Simulation summary

| Compound | Case | Theory | Remark | net W loading per cycle at T = 300 °C [atoms/nm²] |
|---|---|---|---|---|
| W thermal ALD on W(110) with WCl6 as the precursor and (CH3)2NNH2 as the co-reactant | doses: 10 Pa for 2 s then 100 Pa for 10 s, with 5 s purges | a mean-field microkinetic model on rev-vdW-DF2 (worse than guessing on published processes) | this model missed its lab check; saturation is unsure, as dense layers rebuild the surface; no growth of W; that may be false, as this functional puts deposition too far uphill | 0.00 |